First-principles data

| Compound | Symmetry | Case | Method | Remark | E<sub>vac</sub> − E<sub>CBM</sub> [eV] |
|---|---|---|---|---|---|
| ordered KHgAs<sub>0.5</sub>Sb<sub>0.5</sub>(11-20) slab | P3m1 | film thickness 4.7 Å | HSE06 | - | 2.17 |
| ordered Ga<sub>0.6</sub>Al<sub>0.4</sub>As<sub>0.6</sub>Sb<sub>0.4</sub>(0 1 0) slab | Cm | film thickness 4.1 Å | PBEsol | - | 3.75 |
| CuSbTe(1 0 0) slab | Pnma | film thickness 12.8 Å | HSE06 | - | 3.87 |
| lutetium scandium oxide LuScO<sub>3</sub> | Pnma | (1 0 0) surface plane, film thickness 11.3 Å | r2SCAN | - | 2.40 |
| GeP | P-3m1 | 2D form, thickness of 2 layers | rev-vdW-DF2 | - | 4.77 |
| manganese platinum oxide MnPt<sub>3</sub>O<sub>8</sub> | - | chromium incorporated on the platinum sublattice in a sheet, 1 out of 9 | HSE06 | - | 6.78 |
| Hf<sub>2</sub>TiSiC<sub>4</sub>(11-20) slab | P3m1 | film thickness 8.5 Å | vdW-DF3-opt1 | - | 3.09 |
| cesium potassium iridium fluoride Cs<sub>2</sub>KIrF<sub>6</sub> | Fm-3m | (1 1 0) surface plane, film thickness 12.8 Å | HISS | - | 1.39 |
| BaIn2Te4 | P4/nbm | (101) surface, 5.4 Å film | LDA | - | 3.75 |
| Zn<sub>2</sub>Ge<sub>3</sub>O<sub>8</sub>(1 0 0) slab | C2/m | film thickness 4.8 Å | r2SCAN | - | 3.09 |
| strontium tin selenide SrSn<sub>2</sub>Se<sub>3</sub> | - | slab model of the (010) surface, about 11 Å thick, orientation given in the ordered crystal's axes, with sulfur in place of the outermost selenium | HSE12 | - | 3.03 |
| yttrium lutetium scandium oxide Y<sub>2</sub>LuScO<sub>6</sub> | P-6m2 | (11-20) surface plane, film thickness 5.4 Å | r2SCAN | - | 1.55 |
| lithium scandium iodide LiScI<sub>4</sub> | C2/m | 2D form, layer count 1 | r²SCAN+D3(BJ) | - | 4.53 |
| HfSn4SSe9 | Cm | sheet, 2 layers | r²SCAN+D3(BJ) | doubtful | 5.53 |
| GeSb<sub>2</sub>Te<sub>4</sub> | R3m | 2D form, thickness of 2 layers | HSE06 | doubtful | 5.31 |
| SrCaMgAsSb(1 0 0) slab | Cmc2<sub>1</sub> | film thickness 6.7 Å | HLE16 | - | 3.39 |